Relaxed structures from a DFT study of randomly placed Sb atoms on Rh sites in Rh (Fm-3m); 12.0 per 100 lattice sites

They can include metastable forms, forms that only their symmetry keeps from distorting, and reference structures, such as a clean host or a free molecule. Many lattices were held, and may come from another functional. Learned potentials proposed many of the starting structures, and made any amorphous part.

A periodic cell (183 Rh and 25 Sb atoms), relaxed in PBEsol with the lattice free:
208
Lattice="3.8461 -9.6327 9.6029 3.8186 -7.71 -11.5164 13.4328 5.7874 0.0192" pbc="T T T"
Rh 5.718 -7.659 -9.655
Sb 7.806 -5.896 -9.562
Rh 11.491 -5.881 -9.557
Rh 17.157 -3.866 -9.643
Rh 9.683 -3.775 -9.623
Rh 15.28 -1.959 -9.567
Rh 13.308 -3.816 -9.472
Sb 5.709 -9.699 -8.012
Rh 3.76 -7.709 -7.706
Rh 5.759 -5.764 -7.714
Rh 17.207 -5.811 -7.658
Rh 7.691 -3.856 -7.668
Rh 15.331 0.013 -7.698
Rh 9.583 -9.66 -7.643
Rh 7.669 -7.805 -7.617
Rh 11.508 -7.742 -7.645
Rh 9.612 -5.846 -7.624
Rh 13.446 -5.816 -7.621
Rh 15.32 -3.873 -7.635
Rh 13.474 -1.885 -7.619
Sb 11.476 -3.981 -7.522
Rh 11.511 -9.622 -5.775
Sb 5.73 -7.817 -5.816
Rh 9.611 -7.748 -5.756
Rh 3.838 -5.815 -5.764
Rh 7.677 -5.764 -5.799
Rh 17.178 -3.875 -5.785
Rh 5.722 -3.829 -5.838
Rh 7.615 -1.973 -5.762
Rh 13.438 -0.015 -5.76
Sb 5.766 -11.673 -5.654
Rh 9.609 -11.572 -5.74
Rh 7.764 -9.704 -5.735
Rh 13.406 -7.71 -5.735
Rh 17.202 -7.716 -5.718
Rh 11.516 -5.878 -5.674
Rh 15.32 -5.82 -5.742
Rh 9.562 -3.856 -5.698
Rh 13.487 -3.873 -5.716
Rh 11.546 -1.94 -5.715
Rh 15.339 -1.898 -5.739
Sb 15.337 1.923 -5.744
Rh 7.658 0.005 -4.013
Rh 11.507 -11.519 -3.856
Rh 5.709 -9.656 -3.85
Rh 9.655 -9.614 -3.863
Rh 7.719 -7.7 -3.895
Rh 15.306 -7.706 -3.869
Rh 9.58 -5.854 -3.895
Rh 11.552 -3.853 -3.883
Rh 5.668 -1.884 -3.942
Rh 9.625 -13.456 -3.803
Rh 7.742 -11.581 -3.82
Rh 15.286 -11.486 -3.835
Rh 13.402 -9.624 -3.839
Rh 17.223 -9.566 -3.788
Rh 3.771 -7.741 -3.824
Rh 11.521 -7.729 -3.798
Rh 19.182 -7.713 -3.772
Sb 5.741 -5.778 -3.826
Rh 13.405 -5.786 -3.843
Rh 17.223 -5.788 -3.824
Rh 3.829 -3.849 -3.836
Rh 7.558 -3.842 -3.816
Rh 15.326 -3.836 -3.827
Rh 9.551 -1.976 -3.763
Rh 13.425 -1.936 -3.834
Rh 11.626 -0.002 -3.846
Rh 15.325 -0.035 -3.793
Rh 13.452 1.939 -3.805
Sb 7.507 -1.744 -2.058
Sb 15.314 -13.634 -2.034
Rh 9.669 -11.509 -1.952
Sb 9.685 -4.064 -2.003
Sb 9.748 0.254 -1.984
Rh 9.565 -15.37 -1.919
Rh 11.504 -13.5 -1.879
Rh 7.668 -13.404 -1.931
Rh 5.708 -11.566 -1.909
Rh 17.137 -11.569 -1.918
Rh 13.352 -11.491 -1.931
Sb 7.673 -9.608 -1.928
Rh 11.482 -9.603 -1.911
Sb 19.181 -9.636 -1.873
Rh 15.313 -9.525 -1.945
Rh 5.744 -7.723 -1.913
Rh 9.643 -7.691 -1.889
Rh 13.414 -7.741 -1.912
Rh 17.228 -7.651 -1.891
Rh 7.677 -5.861 -1.871
Rh 3.745 -5.798 -1.927
Rh 11.591 -5.831 -1.907
Sb 15.306 -5.744 -1.883
Rh 1.906 -3.883 -1.91
Rh 17.266 -3.85 -1.931
Rh 13.378 -3.839 -1.906
Rh 15.272 -1.973 -1.907
Rh 3.781 -1.937 -1.92
Rh 5.623 -0.001 -1.883
Rh 13.45 -0.005 -1.888
Rh 11.627 1.983 -1.926
Rh 13.506 3.853 -1.874
Rh 11.443 -1.893 -1.828
Sb 5.588 -3.892 -1.675
Rh 7.794 -3.779 -0.052
Rh 7.658 -15.45 0.017
Sb 9.492 -13.348 0.009
Rh 7.61 -11.496 0.017
Rh 11.563 -11.515 0.003
Sb 15.347 -11.306 0.027
Rh 9.599 -9.628 0.034
Rh 13.374 -9.546 0.033
Rh 17.313 -9.548 0.026
Sb 3.821 -7.697 0.008
Rh 11.5 -7.68 0.036
Rh 15.322 -7.707 0.033
Rh 19.21 -7.63 0.039
Rh 13.404 -5.791 0.046
Rh 1.923 -1.95 0.011
Rh 13.418 -1.934 0.022
Rh 3.825 -0.058 -0.007
Rh 7.762 -0.079 -0.018
Rh 0.091 0.005 -0.003
Rh 15.291 -0.044 0.009
Rh 5.741 1.866 -0.03
Rh 13.474 1.909 0.03
Sb 11.457 3.865 0.001
Rh 5.705 -9.628 0.051
Rh 7.673 -7.682 0.053
Rh 5.789 -5.825 0.077
Rh 9.616 -5.827 0.079
Rh 17.273 -5.76 0.053
Rh 3.732 -3.889 0.091
Rh 11.582 -3.886 0.06
Rh 15.3 -3.828 0.07
Rh 5.763 -1.924 0.053
Rh 11.612 0.029 0.078
Rh 9.633 1.902 0.111
Sb 9.718 -1.927 0.31
Rh 7.641 -13.485 1.935
Rh 13.38 -11.569 1.934
Rh 5.753 -11.499 1.91
Rh 9.589 -11.521 1.926
Rh 7.678 -9.621 1.902
Rh 11.492 -9.616 1.903
Rh 9.58 -7.71 1.943
Rh 13.438 -7.662 1.902
Rh 17.265 -7.672 1.892
Rh 7.67 -5.765 1.937
Rh 15.369 -5.773 1.912
Rh 1.886 -3.967 1.897
Rh 5.776 -3.866 1.925
Rh 13.434 -3.857 1.95
Rh 3.907 -1.946 1.888
Rh 5.832 -0.075 1.947
Rh 15.385 -9.563 1.995
Rh 5.764 -7.719 1.963
Rh 3.838 -5.758 1.959
Rh 11.492 -5.764 1.958
Rh 9.603 -3.904 2.007
Rh 17.252 -3.853 1.969
Rh 7.656 -1.969 2.013
Rh 11.624 -1.921 2.029
Rh 15.32 -1.898 1.98
Rh 9.62 0.044 2.023
Rh 13.447 0.01 1.964
Rh 11.518 1.891 1.99
Rh 7.643 -11.531 3.804
Sb 13.46 -9.653 3.814
Rh 5.763 -9.641 3.798
Rh 9.56 -9.625 3.76
Rh 3.866 -7.655 3.818
Rh 7.631 -7.698 3.806
Rh 11.484 -7.644 3.76
Rh 5.788 -5.781 3.82
Rh 17.265 -5.767 3.83
Rh 13.469 -5.746 3.787
Rh 3.884 -3.858 3.844
Rh 7.674 -3.874 3.836
Rh 15.359 -3.815 3.78
Rh 15.419 -7.643 3.858
Rh 9.576 -5.794 3.86
Rh 11.533 -3.842 3.856
Rh 9.594 -1.932 3.862
Rh 13.461 -1.875 3.891
Rh 11.524 -0.041 3.882
Rh 15.361 0.004 3.854
Rh 13.493 -7.657 5.661
Rh 15.418 -5.809 5.748
Rh 5.756 -11.569 5.789
Rh 7.574 -9.692 5.751
Sb 9.417 -7.854 5.759
Rh 5.818 -7.684 5.758
Rh 3.957 -5.788 5.762
Sb 11.496 -5.772 5.755
Rh 7.639 -5.718 5.754
Rh 9.546 -3.814 5.759
Sb 17.298 -3.81 5.783
Sb 13.602 -3.684 5.818
Rh 11.458 -1.906 5.758
Rh 15.429 -1.768 5.791
Rh 11.467 -7.773 7.594
Rh 13.449 -5.77 7.606
Rh 5.78 -9.618 7.727
Rh 7.609 -7.678 7.746
Rh 3.909 -7.646 7.693
Rh 9.512 -5.745 7.663
Rh 15.419 -3.817 7.727

A periodic cell (183 Rh and 25 Sb atoms), relaxed in PBEsol with the lattice free:
208
Lattice="3.8373 -7.686 -11.5432 -11.5542 3.8306 -7.7013 7.6917 11.5065 -3.827" pbc="T T T"
Rh -0.005 5.735 -21.158
Rh -1.957 3.829 -21.144
Rh -5.77 -1.886 -19.258
Rh -2.039 1.886 -19.323
Rh -3.854 3.825 -19.252
Rh -0.041 3.864 -19.281
Rh -3.862 -0.019 -19.242
Rh -1.933 5.697 -19.205
Rh 1.877 5.728 -19.235
Rh 5.675 5.751 -19.225
Rh 0.002 7.657 -19.201
Sb -0.223 1.894 -17.522
Rh -5.804 -3.861 -17.273
Rh -7.716 -1.946 -17.337
Rh -3.919 -1.91 -17.327
Rh -2.013 -0.077 -17.339
Rh -5.777 -0.017 -17.332
Rh -3.857 1.894 -17.301
Rh 3.886 1.889 -17.32
Rh -2.013 3.848 -17.313
Rh 5.747 3.857 -17.277
Sb 3.775 5.705 -17.303
Rh -3.881 5.768 -17.284
Rh -0.029 5.758 -17.347
Rh -1.934 7.646 -17.328
Rh 1.882 7.682 -17.306
Rh -0.015 9.58 -17.311
Rh 1.767 3.639 -17.221
Rh 0.072 0.096 -15.585
Rh -3.894 -3.818 -15.42
Rh -0.064 -3.843 -15.359
Rh 1.898 -1.972 -15.429
Rh -5.806 -1.927 -15.42
Rh -1.995 -1.922 -15.436
Rh -7.668 -0.019 -15.44
Rh -3.881 -0.044 -15.407
Rh 3.969 -0.001 -15.367
Rh -5.756 1.863 -15.41
Rh -2.032 1.897 -15.427
Rh 5.785 1.923 -15.379
Rh -3.869 3.823 -15.391
Rh 7.648 3.874 -15.37
Rh -5.721 5.763 -15.364
Rh -2.025 5.817 -15.382
Rh 1.911 5.755 -15.412
Rh -0.027 7.627 -15.414
Rh -3.853 7.702 -15.355
Rh 3.839 7.73 -15.411
Rh -1.871 9.502 -15.392
Rh 1.874 9.59 -15.434
Rh 3.894 3.849 -15.34
Sb -0.139 4.042 -15.264
Rh 5.783 5.792 -15.335
Sb 2.113 1.897 -15.208
Rh -0.085 1.918 -13.577
Rh 1.875 -3.905 -13.458
Rh -1.979 -3.844 -13.495
Rh -3.893 -1.936 -13.53
Sb -0.046 -1.888 -13.521
Sb 3.848 -1.934 -13.456
Rh 1.922 -0.066 -13.471
Rh -9.498 0.003 -13.503
Rh -5.802 -0.033 -13.512
Rh -1.996 -0.002 -13.53
Rh -7.684 1.883 -13.48
Rh -3.922 1.882 -13.517
Rh -5.76 3.822 -13.476
Rh 5.792 3.808 -13.452
Rh 3.842 5.73 -13.503
Rh -3.896 5.781 -13.512
Rh -1.947 7.679 -13.453
Rh 5.716 7.744 -13.534
Rh -0.06 9.586 -13.485
Rh 3.787 9.582 -13.47
Rh -0.059 -5.748 -13.438
Rh 5.806 -0.018 -13.372
Rh 4.033 1.897 -13.411
Rh 7.644 1.895 -13.428
Rh -2.042 3.813 -13.431
Rh 1.939 3.92 -13.431
Rh 7.606 5.864 -13.401
Sb 1.903 7.641 -13.442
Rh -5.753 7.683 -13.439
Rh -3.828 9.547 -13.418
Rh -1.903 11.477 -13.419
Sb 9.467 3.883 -13.334
Rh -0.07 5.796 -13.345
Rh -2.027 1.867 -11.668
Sb 2.036 1.881 -11.667
Rh -2.001 -1.918 -11.571
Rh -3.899 -0.06 -11.634
Rh -7.702 -0.043 -11.551
Rh -0.062 -0.021 -11.605
Rh -9.566 1.926 -11.555
Rh -5.81 1.872 -11.61
Rh -0.011 3.693 -11.554
Rh -7.633 3.799 -11.577
Rh -3.926 3.85 -11.632
Rh -5.782 5.748 -11.562
Rh -2.051 5.751 -11.621
Rh 3.913 7.705 -11.562
Rh 1.874 9.649 -11.55
Rh 1.869 -5.69 -11.524
Rh 3.844 -3.865 -11.544
Rh -0.043 -3.808 -11.542
Rh 1.933 -1.936 -11.466
Rh 5.837 -1.944 -11.476
Rh 3.926 -0.021 -11.472
Rh 3.814 3.825 -11.477
Rh 7.667 3.781 -11.454
Sb 5.654 5.664 -11.506
Rh 9.649 5.771 -11.479
Rh -3.873 7.651 -11.52
Rh -0.1 7.748 -11.524
Sb 7.804 7.807 -11.518
Rh -1.96 9.598 -11.514
Rh -3.836 11.482 -11.455
Rh -0.008 11.462 -11.519
Rh -1.91 13.304 -11.514
Rh 5.805 1.916 -11.448
Rh 1.928 5.748 -11.445
Rh -5.749 9.538 -11.438
Sb -0.179 5.713 -9.809
Rh 1.971 -3.826 -9.653
Rh -0.005 -1.873 -9.659
Rh -5.838 -0.052 -9.677
Rh 1.893 0.007 -9.676
Rh -7.699 1.857 -9.678
Sb -3.914 1.851 -9.655
Rh -9.569 3.767 -9.674
Rh -5.78 3.83 -9.679
Rh -2.106 3.793 -9.74
Rh -3.897 5.738 -9.672
Rh 3.894 -1.953 -9.643
Rh -2 -0.087 -9.649
Rh 5.834 -0.01 -9.623
Sb -0.154 1.783 -9.642
Rh 3.869 1.956 -9.56
Rh 7.711 5.679 -9.624
Rh -7.649 5.768 -9.617
Rh -5.778 7.624 -9.607
Rh -2.007 7.71 -9.62
Rh 5.782 7.675 -9.57
Sb 2.109 7.753 -9.584
Rh -3.866 9.591 -9.583
Rh -0.051 9.595 -9.621
Rh 3.842 9.669 -9.627
Rh -1.92 11.489 -9.567
Rh 1.856 11.485 -9.582
Rh 5.756 3.791 -9.518
Rh 3.855 5.721 -9.487
Rh -0.047 13.379 -9.55
Rh 1.831 3.869 -9.44
Sb -11.439 3.779 -7.85
Rh -1.932 5.616 -7.797
Rh -3.884 7.609 -7.761
Rh 0.141 7.594 -7.805
Sb 7.889 7.561 -7.79
Rh -1.938 -1.892 -7.71
Rh 2.004 -1.887 -7.726
Rh -3.875 -0.082 -7.719
Rh 0.023 -0.014 -7.681
Sb 3.877 0.006 -7.708
Rh -5.832 1.838 -7.709
Rh -1.902 1.946 -7.718
Sb -7.7 3.792 -7.705
Rh -3.894 3.858 -7.725
Rh -5.768 5.756 -7.69
Rh -1.92 9.52 -7.694
Sb 5.659 9.797 -7.747
Rh -0.045 11.44 -7.665
Rh 1.983 1.91 -7.61
Rh 3.858 3.811 -7.648
Rh 5.796 5.731 -7.637
Rh 3.947 7.735 -7.555
Rh 1.937 9.643 -7.635
Rh 3.761 11.591 -7.634
Rh 2.063 5.766 -7.538
Sb 0.052 3.843 -7.395
Sb -1.784 7.437 -5.947
Rh 7.611 9.432 -5.873
Rh 0.032 -1.863 -5.758
Rh -1.901 0.065 -5.844
Sb -3.889 1.923 -5.782
Rh -5.818 3.841 -5.764
Rh -3.93 5.712 -5.797
Rh 1.924 -0.038 -5.747
Rh -0.009 1.847 -5.719
Rh 3.935 1.935 -5.728
Rh -1.994 3.843 -5.705
Rh 3.885 5.696 -5.69
Rh 0.139 5.754 -5.671
Rh 1.973 7.695 -5.736
Rh 3.791 9.649 -5.662
Rh 5.715 11.574 -5.7
Rh 2.036 3.802 -5.644
Sb 5.703 7.606 -5.51
Rh -0.026 3.839 -3.854
Rh -0.014 0.001 -3.8
Rh -1.925 1.919 -3.802
Sb 1.948 1.897 -3.81
Rh 3.941 3.868 -3.779
Rh 2.004 5.736 -3.814
Rh 3.779 7.683 -3.753
Rh 5.763 9.655 -3.752
Rh -0.008 1.964 -1.909
Rh 1.969 3.844 -1.877
Rh 3.83 5.752 -1.919

A periodic cell (183 Rh and 25 Sb atoms), relaxed in PBEsol with the lattice free:
208
Lattice="0.0394 7.671 11.5064 -0.0253 -11.5448 7.6963 15.3905 0.0476 0.0209" pbc="T T T"
Rh 3.902 0.004 0.063
Rh -0.003 -1.797 1.839
Rh 3.894 -1.888 1.899
Sb 7.599 -1.783 1.941
Sb 11.64 -1.767 1.945
Rh 1.911 -0.014 1.914
Rh 5.789 0.078 1.939
Rh 9.628 0.088 1.937
Rh 13.478 0.095 1.951
Sb 0.097 -3.724 3.532
Rh 3.858 -3.82 3.803
Rh 2.016 -1.898 3.78
Rh 0.024 -0.011 3.832
Rh 3.89 0.017 3.826
Rh 9.584 -5.825 3.932
Rh 5.799 -5.702 3.853
Rh 7.692 -3.827 3.88
Rh 11.516 -3.783 3.866
Rh 5.731 -1.891 3.885
Rh 9.607 -1.892 3.855
Rh 13.504 -1.862 3.903
Rh 7.708 0.107 3.86
Rh 11.547 0.077 3.91
Rh 1.934 1.886 3.897
Rh 5.808 1.916 3.888
Rh 13.446 1.939 3.873
Rh 9.641 1.953 3.883
Rh 13.556 -3.91 5.672
Rh 2.019 -3.757 5.736
Rh 5.712 -3.809 5.713
Rh 9.644 -3.83 5.715
Rh 11.568 -1.917 5.742
Rh 7.717 -1.826 5.683
Rh 1.982 -0.036 5.703
Rh 9.617 0.038 5.742
Rh 3.917 1.943 5.715
Rh 15.344 1.944 5.732
Rh 13.298 -7.78 5.751
Rh 5.835 -7.657 5.843
Rh 9.578 -7.708 5.812
Rh 7.671 -5.791 5.754
Rh 11.505 -5.798 5.808
Sb 0.197 -5.679 5.81
Rh 3.86 -5.719 5.793
Rh 3.879 -1.872 5.769
Rh 5.789 0.03 5.758
Rh 13.451 0.092 5.782
Rh 7.724 1.93 5.799
Rh 11.524 2 5.789
Rh 1.925 3.795 5.771
Rh 9.637 3.862 5.804
Rh 13.483 3.859 5.791
Rh 1.847 -7.696 5.853
Sb 15.383 -1.759 5.943
Sb 7.686 -3.713 7.54
Rh 3.849 -7.67 7.617
Rh 9.608 -5.772 7.63
Rh 13.517 -5.8 7.601
Rh 11.544 -3.828 7.637
Rh 5.793 -1.85 7.617
Sb 1.936 1.782 7.575
Rh 15.348 -11.461 7.7
Rh 1.919 -9.661 7.698
Rh 13.318 -9.682 7.715
Rh 5.76 -9.643 7.657
Rh 9.58 -9.591 7.71
Sb 15.162 -7.896 7.706
Rh 7.693 -7.658 7.742
Rh 11.519 -7.703 7.705
Rh 2.028 -5.692 7.742
Rh 5.773 -5.728 7.673
Rh 3.907 -3.8 7.703
Rh 13.443 -1.981 7.714
Rh 1.99 -1.888 7.676
Rh 9.622 -1.895 7.652
Rh 3.922 0.04 7.655
Rh 7.716 0.014 7.672
Sb 11.551 0.026 7.694
Rh 5.833 1.914 7.679
Rh 9.591 1.987 7.68
Rh 13.467 2.033 7.673
Rh 0.05 3.816 7.699
Rh 7.694 3.855 7.686
Rh 11.543 3.874 7.694
Sb 4.015 3.981 7.686
Rh 0.049 -3.868 7.752
Rh 15.354 0.101 7.802
Rh 3.811 -9.72 9.633
Rh 7.684 -9.607 9.637
Sb 2.05 -7.801 9.624
Sb 5.632 -7.816 9.618
Rh 9.614 -7.773 9.644
Rh 0.051 -5.886 9.606
Sb 11.56 -5.76 9.603
Rh 3.905 -5.679 9.637
Rh 5.845 -3.85 9.606
Rh 13.517 -3.88 9.577
Rh 1.918 -3.85 9.596
Rh 9.627 -3.828 9.572
Rh 11.537 -1.997 9.601
Rh 0.043 -1.941 9.579
Sb 3.896 -1.911 9.644
Rh 7.652 -1.864 9.608
Rh 9.59 0.022 9.569
Rh 13.402 0.003 9.599
Rh 5.825 0.06 9.6
Rh 3.882 1.932 9.601
Rh 7.71 1.933 9.58
Rh 11.528 1.976 9.605
Rh 1.995 3.904 9.577
Rh 5.854 3.851 9.627
Rh 9.606 3.858 9.603
Rh 13.418 3.912 9.619
Rh 3.93 5.816 9.618
Rh 7.727 5.779 9.614
Rh 11.527 5.767 9.625
Rh 15.403 5.777 9.595
Rh 0 -9.673 9.661
Rh 11.529 -9.602 9.665
Rh 13.424 -7.726 9.705
Rh 1.942 -0.027 9.651
Sb 7.84 -5.771 9.757
Sb 15.273 1.997 9.786
Rh 9.588 1.875 11.435
Sb 13.456 -1.953 11.506
Sb 9.607 -1.93 11.521
Rh 7.659 0.041 11.53
Rh 15.361 -0.026 11.504
Rh 11.513 0.056 11.476
Rh 5.795 1.946 11.518
Rh 2.009 2.002 11.456
Rh 7.73 3.833 11.506
Rh 11.503 3.842 11.493
Rh 3.934 3.868 11.452
Rh 1.983 5.772 11.513
Rh 5.794 5.781 11.486
Rh 9.623 5.763 11.517
Rh 13.517 5.842 11.462
Rh 3.842 -7.675 11.632
Rh 7.728 -7.715 11.615
Rh 11.507 -7.712 11.582
Rh 15.32 -7.696 11.586
Rh 5.788 -5.785 11.56
Rh 13.514 -5.793 11.578
Rh 11.555 -3.925 11.612
Rh 3.939 -3.806 11.582
Rh 7.67 -3.812 11.599
Rh 15.393 -3.835 11.553
Rh 1.906 -1.991 11.555
Rh 5.833 -1.888 11.568
Rh 3.899 0.047 11.556
Rh 13.394 1.945 11.568
Rh 15.406 3.953 11.562
Rh 9.642 -5.779 11.663
Sb 1.965 -5.64 11.701
Sb 1.803 0.028 13.324
Rh 2.08 3.854 13.333
Rh 13.443 3.903 13.348
Rh 5.839 -7.688 13.444
Rh 3.887 -1.927 13.449
Rh 13.453 -0.062 13.402
Rh 5.774 -0.008 13.448
Rh 11.501 1.833 13.39
Rh 7.632 1.866 13.438
Rh 3.941 1.984 13.407
Rh 15.357 1.983 13.366
Rh 5.814 3.851 13.429
Rh 7.684 -5.754 13.486
Rh 11.564 -5.812 13.471
Rh 15.358 -5.761 13.519
Rh 3.934 -5.719 13.507
Rh 9.596 -3.887 13.492
Rh 13.458 -3.891 13.452
Rh 1.949 -3.783 13.535
Rh 5.816 -3.827 13.477
Rh 15.359 -1.964 13.521
Rh 7.677 -1.9 13.509
Rh 11.499 -1.897 13.469
Rh 9.576 0.011 13.467
Sb 9.62 3.6 13.461
Rh 1.886 -5.778 15.338
Rh 15.316 -3.853 15.344
Rh 1.952 -1.841 15.345
Sb 13.262 1.825 15.26
Rh 2.032 1.91 15.295
Rh 9.569 -5.811 15.403
Rh 13.455 -5.806 15.414
Rh 5.889 -5.695 15.405
Rh 3.898 -3.821 15.362
Rh 7.74 -3.836 15.405
Sb 11.533 -3.85 15.383
Rh 5.828 -1.971 15.4
Rh 9.528 -1.929 15.382
Rh 13.481 -1.924 15.357
Rh 11.434 -0.106 15.36
Rh 7.674 -0.006 15.377
Rh 15.312 0.075 15.449
Sb 3.977 -0.007 15.504
Sb 1.939 -3.854 17.237
Rh 15.347 -1.946 17.218
Rh 5.798 -3.86 17.292
Rh 9.589 -3.853 17.333
Rh 13.478 -3.849 17.317
Rh 3.917 -1.963 17.332
Rh 7.71 -1.914 17.296
Rh 11.488 -1.941 17.292
Rh 7.705 -3.801 19.178
Rh 11.489 -3.843 19.174
